DFT results

| Compound | Space group | Case | Functional | Result |
|---|---|---|---|---|
| ZnIrLaCa | Amm2 | - | r2SCAN meta-GGA | electronic DOS in a window of about ±0.2 eV centered on the Fermi energy 0.637 states/eV per atom; Fermi velocity averaged over the Fermi surface 3.673 10⁵ m/s; ħω_p (directional average) 3.371 eV; product of resistivity and electron mean free path, averaged over directions 20.36 10⁻¹⁶ Ω m² |
| CaIrSn | P4/nmm | +3% biaxial strain in the (001) plane | TASK | electronic DOS in a window of about ±0.2 eV centered on the Fermi energy 0.526 states/eV per atom |
| PdCuSb2 | P-3m1 | - | vdW-DF2 | electronic DOS in a window of about ±0.2 eV centered on the Fermi energy 0.433 states/eV per atom |
| Cu2CdSnSe2Te2 | Fmm2 | - | GGA-PBEsol | electronic DOS in a window of about ±0.2 eV centered on the Fermi energy 0.083 states/eV per atom; G_Hill 20.01 GPa; aggregate Young's modulus Y (VRH) 53.65 GPa; Poisson's ratio (Voigt–Reuss–Hill average) 0.341; speed of sound (longitudinal, polycrystalline) 3.712 km/s; polycrystalline shear wave velocity 1.825 km/s |
| VSi₂ | Fddd | -0.5% biaxial strain parallel to (100) | GGA-PBEsol | electronic DOS in a window of about ±0.2 eV centered on the Fermi energy 0.496 states/eV per atom; total energy per atom referenced to zero strain 0.879 meV atom⁻¹; average in-plane normal stress (+ tensile, − compressive) -2.293 GPa |
| Mo₂TiTa | C2/m | with the lattice vectors of TaWMo₂ | HSE06 hybrid DFT | electronic DOS in a window of about ±0.2 eV centered on the Fermi energy 0.883 states/eV per atom; Fermi velocity averaged over the Fermi surface 5.221 10⁵ m/s |
| Rh₄YP₃ | P4/mmm | with the lattice vectors of CaRh₄P₃ | r2SCAN meta-GGA | electronic DOS in a window of about ±0.2 eV centered on the Fermi energy 0.430 states/eV per atom |
| MgYPt2Si2 | P-3m1 | - | MS-PBEl | electronic DOS in a window of about ±0.2 eV centered on the Fermi energy 0.368 states/eV per atom |
| Sc2Zr2FeRuCo2 | I4mm | -1.2% biaxial strain in the (001) plane | r²SCAN+rVV10 | electronic DOS in a window of about ±0.2 eV centered on the Fermi energy 0.379 states/eV per atom; total energy per atom referenced to zero strain 4.901 meV atom⁻¹; average in-plane normal stress (+ tensile, − compressive) -4.195 GPa |
| AlCuNi₂ | I4/mmm | +0.5% biaxial strain parallel to (001) | DFT-LDA | electronic DOS in a window of about ±0.2 eV centered on the Fermi energy 0.306 states/eV per atom; Fermi velocity averaged over the Fermi surface 7.068 10⁵ m/s; total energy per atom referenced to zero strain 0.178 meV atom⁻¹; average in-plane normal stress (+ tensile, − compressive) 0.705 GPa |
| AuLa₂Sb | P4/mmm | - | HSE06 hybrid DFT | electronic DOS in a window of about ±0.2 eV centered on the Fermi energy 0.694 states/eV per atom; Fermi velocity averaged over the Fermi surface 4.015 10⁵ m/s |
| AgCo₂Ru | P3m1 | - | TASK | electronic DOS in a window of about ±0.2 eV centered on the Fermi energy 0.850 states/eV per atom; Fermi velocity averaged over the Fermi surface 3.473 10⁵ m/s; DOS spin polarization near E_F -24.78 %; maximum local spin moment 1.968 μ_B |
| InAu₂Y₃ | P4/mmm | +2% biaxial strain parallel to (100) | r2SCAN meta-GGA | electronic DOS in a window of about ±0.2 eV centered on the Fermi energy 0.589 states/eV per atom; total energy per atom referenced to zero strain 6.269 meV atom⁻¹; average in-plane normal stress (+ tensile, − compressive) 2.123 GPa |
| Zn₄YAl | P6/mmm | - | MS2 | electronic DOS in a window of about ±0.2 eV centered on the Fermi energy 0.295 states/eV per atom |
| SnWNbP | Imm2 | - | GGA-PBEsol | electronic DOS in a window of about ±0.2 eV centered on the Fermi energy 0.277 states/eV per atom; Fermi velocity averaged over the Fermi surface 4.555 10⁵ m/s; G_Hill 69.43 GPa; aggregate Young's modulus Y (VRH) 183.9 GPa; ħω_p (directional average) 3.023 eV; product of resistivity and electron mean free path, averaged over directions 27.68 10⁻¹⁶ Ω m² |
| AlIn₄As₃Sb₂ | R3m | +1.5% biaxial (0001) strain at constant perpendicular cell length | r²SCAN+rVV10+SOC | electronic DOS in a window of about ±0.2 eV centered on the Fermi energy 0.020 states/eV per atom |
| ordered W₀.₅Mo₀.₅Pt | I4/mmm | with the lattice vectors of WMoRh₂ | rMS-RPBEl | electronic DOS in a window of about ±0.2 eV centered on the Fermi energy 0.867 states/eV per atom; Fermi velocity averaged over the Fermi surface 3.731 10⁵ m/s |
| ZnLuNO | P4/mmm | - | GGA-PBEsol | electronic DOS in a window of about ±0.2 eV centered on the Fermi energy 0.023 states/eV per atom; G_Hill 109.6 GPa; aggregate Young's modulus Y (VRH) 271.4 GPa; C11 283.2 GPa; C12 70.77 GPa; C13 117.8 GPa |
| BiCu₂In | Pmmn | - | r2SCAN meta-GGA | electronic DOS in a window of about ±0.2 eV centered on the Fermi energy 0.337 states/eV per atom |
| β1-Ni₃Si | - | +1% axial strain in the [110] direction | AM05 | electronic DOS in a window of about ±0.2 eV centered on the Fermi energy 0.560 states/eV per atom; Fermi velocity averaged over the Fermi surface 1.494 10⁵ m/s |
| Nb₂TiZrN₄ | Pmmm | - | optB88-vdW | electronic DOS in a window of about ±0.2 eV centered on the Fermi energy 0.476 states/eV per atom |
| ordered NiSe₀.₂₅Te₀.₇₅ | R3m | - | GGA-PBEsol | electronic DOS in a window of about ±0.2 eV centered on the Fermi energy 0.885 states/eV per atom |
| La3O2S | P-3m1 | on the lattice of La3N2S | HSE12s | electronic DOS in a window of about ±0.2 eV centered on the Fermi energy 0.363 states/eV per atom |
| Hf₂N | R3̄m | - | HSE06 hybrid DFT | electronic DOS in a window of about ±0.2 eV centered on the Fermi energy 0.528 states/eV per atom; Fermi velocity averaged over the Fermi surface 5.458 10⁵ m/s |